DFT results

* reaction Rh(acac)(cod)* → Rh(CH3C(O)CHC(CH2)O)(cod)* + H* on Rh(211) precovered with 11.2 H per nm², 1.78 nm² cell, acac: acetylacetonate, cod: 1,5-cyclooctadiene: r2SCAN+rVV10//rev-vdW-DF2 (remark: the same calculation in rev-vdW-DF2 missed its lab check on clean surfaces' barriers; the slab's lower magnetic state isn't used) reaction barrier measured from the adsorbed reactant 0.60 eV
* CH$_{3}$CH(CH$_{3}$)OH* → CH$_{3}$CH(CH$_{2}$)OH* + H* on Ru(0001) precovered with 5.9 CH$_{3}$/nm², surface cell area 1.02 nm²: r2SCAN+rVV10//rev-vdW-DF2 (remark: the same calculation in rev-vdW-DF2 missed its lab check on clean surfaces' barriers) reaction barrier measured from the adsorbed reactant 0.90 eV, transition-state energy relative to that on the clean surface, both referenced to the gas phase 0.73 eV